When the oxygen self-interstitial in HfO2 (Pca2_1) (charge -1, spin 1/2, about C1 symmetry, nucleus: Hf with 8 O at 2.06 to 2.49 Å, 2.1 Å from the atom with the most spin) is calculated with PBEsol on HSE06 geometries (remark: this charge is never the stable one; the electron may be partly the host's own; the isotropic part lacks core polarization), the ¹⁷⁷Hf isotropic hyperfine parameter a_iso is -19.9 MHz and the dipolar ¹⁷⁷Hf hyperfine coupling constant T (A∥ = a_iso + 2T) is 0.97 MHz.